{"compound": "R-3c AlF3(01-12) on Fm-3m TaC(100)", "method": "r2SCAN+rVV10", "remark": "an idealized interface; this method failed its lab check", "relaxed-ion inverse interface capacitance [m²/F]": -4.8, "EOT increase with ions allowed to relax [Å]": -1.6}
{"compound": "Pmmn Ag3Sn(001) on Pmn21 AgCu2PS4(110)", "method": "r2SCAN+rVV10 with HSE06 band edges", "remark": "this method failed a lab check: a barrier's change between two metals on one substrate", "n-type SBH [eV]": 1.41, "p-type SBH [eV]": 1.09}